Q: What does PBE give for the (110) facet of MgO (space group F4̄3m) (9.8 Å film)?
A: The average nearest-neighbor distance ⟨d_NN⟩ is 1.946 Å, the separation of the film's two opposite outermost atomic planes is 8.051 Å and the minimum interatomic distance is 1.885 Å.

Q: What does optB88-vdW give for the Ge_In⁰ defect in Ge₂In₆O₉Pt (space group Fm3̄m) (36-atom cell, from the pure elements) (remark: doubtful: it includes the strain energy of another functional's geometry)?
A: The E_f is 1.4 eV.

Task: estimate the HSE06@PBE result for a nanosheet of S₃SeSn₂ (space group Pmc2₁) (2 layers) (remark: doubtful).
Answer: EA 5.0 eV

Task: estimate the PBE result for MgO₂Zn (space group R3m).
Answer: enthalpy of formation -2.0 eV atom⁻¹

Q: What does LDA give for Br substituting for Cl in Cs2TiCl6 (space group Fm-3m) (1 in 24)?
A: The ΔE_sub is 0.4 eV.

Q: What does r2SCAN give for AlGaIn₄N₆ (space group Cm)?
A: The average distance from Ga to its 4 nearest neighbors is 1.956 Å and the average distance from In to its 4 nearest neighbors is 2.166 Å.

Task: estimate the PBEsol result for the (101̄0) facet of Cu₅Zn (space group P3̄m1) (8.8 Å film).
Answer: WF 4.5 eV

Task: estimate the PBE result for Hf₃O₈Zr (space group P2₁) (remark: doubtful: it includes the strain energy of another functional's geometry).
Answer: enthalpy of formation -3.6 eV atom⁻¹

Task: estimate the PBE result for the (010) facet of AlCu₂InO₄ (space group C2/m) (6.1 Å film).
Answer: EA 4.2 eV

Task: estimate the PET-OMat-S (machine-learned potential) result for the (101) facet of HfO₄W (space group P4/mmm) (11.6 Å film).
Answer: γ_surf 1.1 J/m^2

Q: What does PBEsol give for the (110) facet of Mo₃N₄Ta₃ (space group P4mm) (4.3 Å film)?
A: The WF is 3.6 eV.

Q: What does LDA give for the (101̄0) facet of AgNiSn₂ (space group P3̄m1) (10.8 Å film) (remark: doubtful: the k-mesh, or the interpolation on it, may be too coarse)?
A: The D(E) averaged from about 0.2 eV below to about 0.2 eV above E_F is 0.580 states/eV per atom.